Computed values

Sc3BSn (space group Pm-3m), -1% uniaxial strain along [111]; PET-OMat-S (machine-learned potential); min. optical phonon freq. at Γ (imag. as negative) 126.9 cm-1
Cd4Hg2S5Te (space group P3m1); PBE; min. optical phonon freq. at Γ (imag. as negative) 15.59 cm-1
CdHgSe2 (space group P3m1); PBE; min. optical phonon freq. at Γ (imag. as negative) 27.90 cm-1
LaRu2BiO6 (space group R32); CHGNet 0.3.0 (machine-learned potential); min. optical phonon freq. at Γ (imag. as negative) -396.0 cm-1
tetragonal hafnia, biaxially strained by -1% in the (001) plane; PBE; min. optical phonon freq. at Γ (imag. as negative) 72.39 cm-1; mean high-frequency relative permittivity 5.015; n_avg (long-wavelength limit, mean over directions) 2.239 [lab value: unstrained HfO2 (phase not stated): electronic permittivity 4 (from refractive index squared), refractive index 1.95 (infrared)]
Hf2O8PbSi (space group I-4m2); MACE-MPA-0+D3(BJ) (machine-learned potential); min. optical phonon freq. at Γ (imag. as negative) -41.16 cm-1
Ge3O8Pb (space group Cmmm); PBE; min. optical phonon freq. at Γ (imag. as negative) 92.74 cm-1
LiPd3 (space group Pm-3m), constrained to the Pd3Sn lattice; PET-OMAD-S (machine-learned potential); min. optical phonon freq. at Γ (imag. as negative) 119.4 cm-1